Calculated properties

We ran r2SCAN meta-GGA on SrBON [P21/c] and found that its single-crystal elastic constant C44 is 33.0 GPa, its single-crystal elastic constant C55 is 44.0 GPa, its single-crystal elastic constant C66 is 43.9 GPa, its single-crystal elastic constant C15 is 27.8 GPa, its single-crystal elastic constant C25 is 14.5 GPa and its single-crystal elastic constant C35 is 19.4 GPa.
We ran r2SCAN meta-GGA on Nb6Mo5Ga [Immm] and found that its mean Bader charge on niobium atoms is 0.61 e, its mean Bader charge on molybdenum atoms is -0.60 e and its mean Bader charge on gallium atoms is -0.69 e.